Calculations on FeNa$_3$O$_4$ in Fmm2 with r²SCAN+U yield a ΔH$_f$ of -1.50 eV atom⁻¹.
With the study of a defect (r²SCAN+rVV10, against HSE06's band edges), we obtain for H in an interstitial position (H$_{i}$) in ordered Rb$_{0.25}$K$_{0.75}$S in P$\bar{3}$m1 a defect formation enthalpy at mid-gap E$_F$ under the growth conditions most favourable to the defect of 0.63 eV.
Calculations on MnPbSbO$_6$ in P312 with r²SCAN+U yield an average volume per atom of 12.5 Å³/atom.
Calculations on a substitutional Zr impurity at the Ta site (Zr$_{Ta}$) in TaRhO$_4$ in I4$_1$md with a hydrogen-like model (on r²SCAN's band mass) (remark: a hydrogen-like estimate) yield an acceptor ionization energy of 0.03 eV and an energy separation between the deepest defect level and the nearest band edge of 0.03 eV.
With r2SCAN meta-GGA, we obtain for zircon-type LuPO4 in I41/amd a magnetic moment per atom of 0.00 μB per atom.
Calculations on Be$_{12}$Hf$_5$La$_2$ in R$\bar{3}$m with r2SCAN meta-GGA yield an average volume per atom of 14.9 Å³/atom.
With RPBE, we obtain for the (0 0 1) Fe$_2$LaSi$_2$ surface in I4/mmm a RPBE energy barrier for dissociative chemisorption of N$_2$(g) of 1.68 eV, a RPBE activation energy for N$_2$* dissociation of 1.76 eV, a transition-state energy E$_{TS}$ for dissociative adsorption of N$_2$ with the RPBE functional of 1.62 eV, a ΔE$_{ads}$ of undissociated N$_2$ at the RPBE level of -0.14 eV and a dissociative chemisorption energy of N$_2$ with fragments on neighbouring sites at the RPBE level of 0.34 eV.
With GGA-PBE, we obtain for Tc$_4$LaSi$_2$ in Cmmm a magnetic moment per atom of 0.00 μB per atom.
With r2SCAN meta-GGA, we obtain for the (0 1 1) AcSi$_2$P$_2$N$_7$ surface in Pmn2$_1$ (remark: may be polar) a specific surface energy of 1.62 J/m².
Calculations on ZrBH in R$\bar{3}$m with GGA-PBEsol yield a mass per unit volume of 6.02 g/cc and a density of states at the Fermi level of 0.12 per eV per atom.
With r2SCAN meta-GGA, we obtain for Sr2MnNbO6 in I4/m a mass per unit volume of 5.58 g/cc, an E$_{compound}$ − E$_{competing}$ phases of -20 meV/atom and an E$_{coh}$ of 6.00 eV atom⁻¹.
With r²SCAN+rVV10, we obtain for Bi$_2$Hf$_3$CsSb$_3$ in P6$_3$/mmc an average volume per atom of 31.6 Å³/atom.
Calculations on the (1 0 3) C11b MoGe$_2$ surface with GGA-PBE yield a specific surface energy of 1.53 J/m².
With HSE06 defect energies in mass-action equilibrium, we obtain for Li-doped Cu$_2$O (10^20.7 cm⁻³) grown at 1060 °C with an anion share of 1 (remark: a lower limit) a log10 dopant solubility [cm^-3] of 21.50.
Calculations on ZrSrF$_6$ in Cmme with r2SCAN meta-GGA yield a magnetic moment per atom of 0.00 μB per atom.
Calculations on Mg2GaSbO6 in R3 with r2SCAN meta-GGA yield a ΔH$_f$ of -2.29 eV atom⁻¹.